DFT results

crystal & space group & theory & result \\
\hline
(O2)SnF5 & C2 & r2SCAN+rVV10 & Sn 5s orbital occupancy per atom 0.5; occupied Sn 5s band centre relative to the VBM -5.64 eV; Sn 5p orbital occupancy per atom 0.6; occupied Sn 5p band centre relative to the VBM -3.26 eV; O 2p orbital occupancy per atom 3.4; occupied O 2p band centre relative to the VBM -6.65 eV \\
orthorhombic O$_{7}$P$_{2}$PdZn & Imma & r2SCAN & Zn 3d orbital occupancy per atom 9.9; occupied Zn 3d band centre relative to the VBM -6.24 eV; Pd 4d orbital occupancy per atom 8.6; occupied Pd 4d band centre relative to the VBM -3.02 eV; P 3p orbital occupancy per atom 1.0; occupied P 3p band centre relative to the VBM -7.55 eV \\
tetragonal niobium-germanium & I$\bar{4}$ & r2SCAN & Nb 4d orbital occupancy per atom 4.2; centre of gravity of the occupied Nb 4d states with respect to the Fermi energy -2.01 eV; Ge 4s orbital occupancy per atom 1.2; centre of gravity of the occupied Ge 4s states with respect to the Fermi energy -9.50 eV; Ge 4p orbital occupancy per atom 2.9; centre of gravity of the occupied Ge 4p states with respect to the Fermi energy -3.45 eV \\
rhombohedral La$_{3}$Pt$_{8}$Sb & R3m & r2SCAN & Sb 5s orbital occupancy per atom 1.6; centre of gravity of the occupied Sb 5s states with respect to the Fermi energy -9.61 eV; Sb 5p orbital occupancy per atom 3.2; centre of gravity of the occupied Sb 5p states with respect to the Fermi energy -3.64 eV \\
La3YAu4 & P4/mmm & r2SCAN & La 5d orbital occupancy per atom 2.2; centre of gravity of the occupied La 5d states with respect to the Fermi energy -2.36 eV; La 4f orbital occupancy per atom 0.2; centre of gravity of the occupied La 4f states with respect to the Fermi energy -1.99 eV; Y 4d orbital occupancy per atom 2.0; centre of gravity of the occupied Y 4d states with respect to the Fermi energy -2.65 eV \\
C17H17N3O2 & P-1 & r2SCAN+rVV10 & N 2p orbital occupancy per atom 2.8; occupied N 2p band centre relative to the VBM -5.59 eV \\
Ra2BeSb2 & Ibam & r2SCAN+rVV10 & Sb 5s orbital occupancy per atom 1.6; occupied Sb 5s band centre relative to the VBM -8.46 eV; Sb 5p orbital occupancy per atom 4.4; occupied Sb 5p band centre relative to the VBM -1.64 eV \\
Cs6TiS4 & P63mc & r2SCAN+rVV10 & Cs 5p orbital occupancy per atom 6.0; occupied Cs 5p band centre relative to the VBM -10.77 eV; Ti 3d orbital occupancy per atom 2.7; occupied Ti 3d band centre relative to the VBM -2.82 eV; S 3p orbital occupancy per atom 5.2; occupied S 3p band centre relative to the VBM -3.54 eV \\
orthorhombic La$_{2}$Pt$_{5}$Zn$_{3}$ & Ibam & r2SCAN & Zn 3d orbital occupancy per atom 10; centre of gravity of the occupied Zn 3d states with respect to the Fermi energy -7.33 eV \\
monoclinic Ag$_{2}$Ba$_{6}$PdPt & P2$_{1}$/c & r2SCAN & Ba 5p orbital occupancy per atom 6.0; centre of gravity of the occupied Ba 5p states with respect to the Fermi energy -14.28 eV; Pd 4d orbital occupancy per atom 9.7; centre of gravity of the occupied Pd 4d states with respect to the Fermi energy -2.87 eV; Pt 5d orbital occupancy per atom 9.5; centre of gravity of the occupied Pt 5d states with respect to the Fermi energy -3.05 eV \\
triclinic CI$_{5}$La$_{3}$ & P$\bar{1}$ & r2SCAN+rVV10 & La 5d orbital occupancy per atom 2.0; La 4f orbital occupancy per atom 0.2; occupied La 4f band centre relative to the VBM -3.11 eV; C 2p orbital occupancy per atom 3.0; I 5p orbital occupancy per atom 5.2; occupied I 5p band centre relative to the VBM -4.15 eV \\
Ga2V2O7 & C2/c & r2SCAN+U & Ga 4s orbital occupancy per atom 0.5; occupied Ga 4s band centre relative to the VBM -7.84 eV; Ga 4p orbital occupancy per atom 0.7; occupied Ga 4p band centre relative to the VBM -5.81 eV; V 3d orbital occupancy per atom 3.0; occupied V 3d band centre relative to the VBM -4.03 eV \\
AgCrSe2 & R-3m & r2SCAN & Ag 4d orbital occupancy per atom 9.8; occupied Ag 4d band centre relative to the VBM -4.04 eV; Cr 3d orbital occupancy per atom 4.7; occupied Cr 3d band centre relative to the VBM -2.34 eV; Se 4p orbital occupancy per atom 4.7; occupied Se 4p band centre relative to the VBM -3.10 eV \\
triclinic C$_{19}$H$_{16}$N$_{2}$O$_{2}$S & P$\bar{1}$ & r2SCAN+rVV10 & C 2p orbital occupancy per atom 2.7; occupied C 2p band centre relative to the VBM -5.78 eV; H 1s orbital occupancy per atom 0.7; occupied H 1s band centre relative to the VBM -6.40 eV; O 2p orbital occupancy per atom 4.3; occupied O 2p band centre relative to the VBM -5.17 eV \\
cubic CuHfPdRh & F$\bar{4}$3m & r2SCAN & Hf 5d orbital occupancy per atom 2.8; centre of gravity of the occupied Hf 5d states with respect to the Fermi energy -3.52 eV; Rh 4d orbital occupancy per atom 8.4; centre of gravity of the occupied Rh 4d states with respect to the Fermi energy -2.96 eV; Pd 4d orbital occupancy per atom 9.2; centre of gravity of the occupied Pd 4d states with respect to the Fermi energy -4.22 eV \\
rhombohedral Ag$_{3}$CrS$_{8}$Ti$_{3}$ & R$\bar{3}$m & r2SCAN & Ag 4d orbital occupancy per atom 9.9; centre of gravity of the occupied Ag 4d states with respect to the Fermi energy -4.06 eV; Cr 3d orbital occupancy per atom 4.7; centre of gravity of the occupied Cr 3d states with respect to the Fermi energy -3.13 eV; Ti 3d orbital occupancy per atom 2.6; centre of gravity of the occupied Ti 3d states with respect to the Fermi energy -3.35 eV \\